{"formula": "gaseous Nb(O)HEt2", "case": "name: diethylhydridooxoniobium", "xc": "ωB97M-V//ωB97X-D3(BJ)", "change in the cation's energy on relaxing from the neutral's geometry (the cation is rearranged) [eV]": -2.00}
{"formula": "gaseous MgCl(NEtMe)", "case": "name: chloro(ethylmethylamido)magnesium", "xc": "ωB97M-V//ωB97X-D3(BJ)", "change in the cation's energy on relaxing from the neutral's geometry [eV]": -0.23}
{"formula": "gaseous Co(tBu-dad)2", "case": "name: bis(1,4-di-tert-butyl-1,4-diazabutadiene)cobalt", "xc": "ωB97M-V//ωB97X-D3(BJ)", "remark": "spin-contaminated", "change in the cation's energy on relaxing from the neutral's geometry [eV]": -0.44, "change in the anion's energy on relaxing from the neutral's geometry [eV]": -0.25}
{"formula": "gaseous AlCl2(iPr-amd)", "case": "name: dichloro(N,N'-diisopropylacetamidinato)aluminium", "xc": "ωB97M-V//ωB97X-D3(BJ)", "change in the cation's energy on relaxing from the neutral's geometry [eV]": -0.29}
{"formula": "gaseous Se(OH)(OtBu)", "case": "name: (tert-butoxo)(hydroxo)selenium", "xc": "ωB97M-V//ωB97X-D3(BJ)", "change in the cation's energy on relaxing from the neutral's geometry [eV]": -0.45}
{"formula": "gaseous Sn(OH)(iPr-amd)", "case": "name: (N,N'-diisopropylacetamidinato)(hydroxo)tin", "xc": "ωB97M-V//ωB97X-D3(BJ)", "change in the cation's energy on relaxing from the neutral's geometry [eV]": -0.44}
{"formula": "gaseous CoCp(C2Me2)(CO)", "case": "name: (2-butyne)(carbonyl)(cyclopentadienyl)cobalt", "xc": "ωB97M-V//ωB97X-D3(BJ)", "change in the cation's energy on relaxing from the neutral's geometry [eV]": -0.65}
{"formula": "gaseous GaMe2(iPr-amd)", "case": "name: (N,N'-diisopropylacetamidinato)dimethylgallium", "xc": "ωB97M-V//ωB97X-D3(BJ)", "change in the cation's energy on relaxing from the neutral's geometry [eV]": -0.29}
{"formula": "gaseous Se(NHMe)(NEtMe)", "case": "name: (ethylmethylamido)(methylamido)selenium", "xc": "ωB97M-V//ωB97X-D3(BJ)", "remark": "the ion is at best metastable", "change in the cation's energy on relaxing from the neutral's geometry [eV]": -1.00}
{"formula": "gaseous Ru(CO)4(py)", "case": "name: tetracarbonyl(pyridine)ruthenium", "xc": "ωB97M-V//ωB97X-D3(BJ)", "change in the cation's energy on relaxing from the neutral's geometry [eV]": -1.02, "change in the anion's energy on relaxing from the neutral's geometry (the anion is in loosely held pieces) [eV]": -0.50}